single Ge-for-Al substitution in the surface plane of RhAl(110) with mixed Al/Rh termination; r²SCAN+rVV10 on rescaled rev-vdW-DF2 geometries (remark: the same calculation in rev-vdW-DF2 missed its lab check on pure metals); substitution energy (Ge taken from solid Ge, Al returned to solid Al) 0.40 eV; segregation energy (from the like site 4.3 Å deep, negative if this site is favored) -1.24 eV
clean W(110), reaction MoCp2H2 → MoH(C5H5)2* + H* (MoCp2H2 = bis(cyclopentadienyl)dihydridomolybdenum) at a full inhibitor layer of butanethiol (bound by BuSH → C4H9* + S* + ½ H2; 2.7 per nm²), less one molecule per cell,, 1.48 nm² cell; rev-vdW-DF2//r²SCAN+rVV10 (remark: not checked against measurements; the inhibitors move aside, over an unknown barrier); reaction energy (from the separated reactants to the adsorbed products) -2.85 eV